* reaction 2 Ni(iPr-dad)2(g) + 5 Al(CH3)2Cl(g) → Ni2Al3(s) + 3/2 AlCl3(g) + 1/2 AlCl(g) + 17 C2H2(g) + 8 HCN(g) + 26 H2(g), iPr-dad: 1,4-diisopropyl-1,4-diazabutadiene: ωB97M(2) with measured sublimation enthalpies and rev-vdW-DF2's formation energy of the solid (remark: the same calculation in ωB97M-V missed its lab check) ΔH_298K for the reaction 53.94 eV
* reaction 13 Al(CH3CH(CH2)CH3)3(g) + 2 IrF6(g) → Ir2Al9(s) + 4 AlF3(g) + 39 CH3C(CH2)CH3(g) + 39/2 H2(g): ωB97M(2) with measured sublimation enthalpies and rev-vdW-DF2's formation energy of the solid (remark: the same calculation in ωB97M-V missed its lab check) ΔH_298K for the reaction -8.39 eV
* reaction Ni(tmeda)Cl2(g) + 4/21 O3(g) → Ni(s) + 6/7 tmeda(g) + 2/7 HCN(g) + 4/7 CO(g) + 2 HCl(g), tmeda: tetramethylethylenediamine: ωB97M(2) with measured sublimation enthalpies (remark: the same calculation in ωB97M-V missed its lab check) ΔH_298K for the reaction 0.92 eV
* the reaction Co(EtCp)2(g) + 5 CH3CH(CH3)OH(g) → Co(s) + 5 CH3C(CH3)O(g) + 7 C2H4(g): ωB97M-V with measured sublimation enthalpies (remark: this method missed its lab check) ΔH_298K for the reaction 4.52 eV